DFT results

revPBE+D3(BJ) gives trigonal AlAs3In2 in P3m1, trigonal a bulk modulus B0 of 62 GPa. PET-OMat-S+D3(BJ) (machine-learned potential) predicts that monoclinic As3Ga3InSb in Cm, monoclinic has a bulk modulus B0 of 58 GPa. PBEsol gives zinc-blende GeSi a bulk modulus B0 of 81 GPa. PBEsol gives trigonal Ga2InN3 in P3m1, trigonal a bulk modulus B0 of 163 GPa. rigid-ion Morse (force field) gives rhombohedral O3SnZn in R32, rhombohedral a bulk modulus B0 of 160 GPa. PBE predicts that tetragonal Al2NbO12Sr4Ta in I4/mmm, tetragonal has a bulk modulus B0 of 165 GPa. LDA predicts that trigonal Te in P3121, trigonal has a bulk modulus B0 of 40 GPa. Experimentally, it has a bulk modulus of 23 GPa (measurement temperature between 1 and 300 K). PBEsol gives tetragonal Br8Ca5Cl2 in P4/n, tetragonal a bulk modulus B0 of 33 GPa. PET-OMat-S (machine-learned potential) gives orthorhombic O6Pb2TaTi in Pmm2, orthorhombic a bulk modulus B0 of 150 GPa. PBEsol predicts that half-Heusler FeSbTa in F-43m, cubic has a bulk modulus B0 of 192 GPa. MACE-MPA-0 (machine-learned potential) predicts that hexagonal AlN2ScTi4 in P-6m2, hexagonal has a bulk modulus B0 of 132 GPa. SevenNet-0 (machine-learned potential) predicts that rhombohedral GeRu4Si3 in R3, rhombohedral has a bulk modulus B0 of 51 GPa.